[HSE] O vacancy near the o-HfO2(100)/a-SiO2 interface, interface 1, depth 0.6 Å into a-SiO2, CN(Hf) = 1, CN(Si) = 1 (remark: one site in one model; this method missed its lab check): isotropic Hf-177 hyperfine coupling of the atom with the most spin (charge state -1) = 316.5 MHz